compound	symmetry	system	theory	result
ThCr2Si2-type RbCo$_2$Se$_2$	-	(101)-oriented surface, 11.0 Å thick film	HSE06	ionization energy 4.6 eV
Fe$_2$PdNi$_2$	P4/mbm	(100)-oriented surface, 6.7 Å thick film	PBEsol+SOC	net moment 1.5 μB/atom
ScPdAuAg	I$\bar{4}$m2	(100)-oriented surface, 6.0 Å thick film	r2SCAN+D3(BJ)	surface energy 1.8 J/m2
BaSr2Pd	Cmcm	-	MACE-MPA-0 (machine-learned potential)	shear modulus (Hill average) 9.23 GPa; Young's modulus (Hill average) 23.94 GPa; Poisson's ratio (Hill average) 0.297; longitudinal speed of sound in a polycrystal 2.757 km/s; transverse speed of sound in a polycrystal 1.482 km/s; elastic Debye temperature 142.4 K